B2 FeRh (Pm-3m), (110) surface, 8.4 Å film
functional: r2SCAN
remark: doubtful: it includes the strain energy of another functional's geometry
surface energy: 2.11 J/m²

CaMnSi (P4/nmm), (100) surface, 5.9 Å film
functional: LDA
remark: doubtful: it includes the strain energy of another functional's geometry
surface energy: 1.38 J/m²

ordered Ga$_{0.5}$Al$_{0.5}$Sb (P3m1), (11$\bar{2}$0)-oriented surface, 11.0 Å film
functional: RPBE
remark: doubtful: it includes the strain energy of another functional's geometry
surface energy: 0.35 J/m²

t-tellurium, (10$\bar{1}$1)-oriented surface, 5.3 Å film
functional: revPBE
remark: doubtful: it includes the strain energy of another functional's geometry
surface energy: 0.33 J/m²

alumotantite (aluminum orthotantalate), (010)-oriented surface, 11.3 Å film
functional: PBEsol
surface energy: 1.34 J/m²

NiAs-type PtSn (P63/mmc), (10-10) surface, 3.6 Å film
functional: optB88-vdW
remark: doubtful: it includes the strain energy of another functional's geometry
surface energy: 1.19 J/m²

CrSb2 (Pnnm), (001) surface, 4.7 Å film
functional: r2SCAN
remark: not the ground state; doubtful: it includes the strain energy of another functional's geometry
surface energy: 0.56 J/m²

WC-type tantalum(III) nitride, (11$\bar{2}$0)-oriented surface, 10.2 Å film
functional: rev-vdW-DF2
remark: doubtful: it includes the strain energy of another functional's geometry
surface energy: 3.54 J/m²